First-principles data

- adsorbate-free anatase TiO2(101), ordered monolayer of the amine C10H6F17N (R-NH2 → RNH2*, R = 1H,1H,2H,2H-perfluorodecyl), coverage 3.45 molecules nm⁻², 2 per surface cell: r²SCAN+rVV10 on rev-vdW-DF2 geometries (remark: not checked against measurements) reaction energy per molecule relative to the uncoated surface and gas-phase molecules (negative = favorable) -2.09 eV
- aqueous acidic Si–N hydrolysis in a silicon nitride cluster model (ring Si(OH)2NH(SiH2NH), site Si(OH)2-NH, acid H3O⁺), 3 additional explicit water molecules, 1 M etchant, associative mechanism: ωB97M-V/SMD//B3LYP-D4 (remark: this method missed its lab check; in ωB97M-V/SMD it lies below a neighboring minimum, so is no barrier from that side) ΔG_TS2 (Si-N breaking + H transfer, T = 25 °C, relative to the free reactants) -30.4 kJ/mol